First-principles data

crystal; symmetry; theory; calculated min. direct gap [eV]; crystal density [g/cm³]; decomposition energy (negative if stable) [meV/atom]
K5(NO2)(OH)4; P1; HSE06+D3; 2.75; 2.19; 39